Task: estimate the LDA result for Pb6Sn4SeS3Te6 (C2).
Answer: mean atomic volume 29 Å3/atom

Task: estimate the r²SCAN result for the (110) facet of AuInSn (C2/m) (10.7 Å thick film).
Answer: specific surface energy 0.6 J m⁻²

Q: What does GGA-PBEsol give for a (111)-oriented slab of calcium fluoride (thickness: approx. 13 Å)?
A: The ionisation energy is 8.1 eV.

Q: What does PBE+D3(BJ) give for the (100) facet of CuZnAl4 (I422) (12.2 Å thick film)?
A: The N(E) within ~0.2 eV of EF is 0.393 states/eV per atom.